Calculated properties

compound	space group	theory	compression modulus [GPa]
Mg3Nb6O11	P-3m1	PBEsol	195
SrGeTeO6	P312	r2SCAN+rVV10	116